{"formula": "Ruddlesden-Popper Sr2MoO4", "case": "uniaxial strain ε = +2.4% along [100]", "xc": "PBEsol", "atomic volume [Å³ per atom]": 14.0}